DFT results

BiSbCl8 (P-1) | HSE06 | calculated band gap E_g 2.99 eV
Cu4Ru2Si (R-3m) | r2SCAN | calculated band gap E_g 0.00 eV